DFT results

At the TASK level, GaAl3P3Sb (R3m) shows a mean electron effective mass of 0.26 m_e.
At the GLLB-SC level, trigonal PbBeZn2Te4 (P3m1) shows a mean electron effective mass of 0.80 m_e.
According to PBEsol, hexagonal KSnAs (P63mc) (biaxially strained by +2% in the (10-10) plane, cell otherwise fixed) has a mean electron effective mass of 0.12 m_e.
According to LDA, monoclinic C4H10N2O4 (P21/c) (remark: doubtful) has a mean electron effective mass of 4.11 m_e.
At the r2SCAN+rVV10 level, triclinic Sc2Si4O11 (P-1) (-0.8% [100] uniaxial strain) shows a mean electron effective mass of 1.40 m_e.
According to HISS, triclinic C18H12N4 (P-1) (at a pressure of 1 GPa) has a mean electron effective mass of 1.21 m_e.
According to optB88-vdW, Ba2ScBiPb2O9 (Cmmm) (on the lattice of Ba2ScBiTi2O9) has a mean electron effective mass of 0.43 m_e.
According to AK13, tetragonal Hg2Zn2SeTe3 (P-4m2) has a mean electron effective mass of 0.08 m_e.
According to PBEsol, monoclinic Sr3N2 (C2/m) (ε = +3% along [100], all other strain components zero) has a mean electron effective mass of 0.22 m_e.
At the r²SCAN level, orthorhombic CsPo (Pbam) (+2% equibiaxial strain in (001)) shows a mean electron effective mass of 0.79 m_e.
At the r2SCAN+rVV10 level, Sc2BiSbO8 (Cmmm) shows a mean electron effective mass of 0.31 m_e.
According to LDA, orthorhombic CClN (Imm2) has a mean electron effective mass of 0.97 m_e.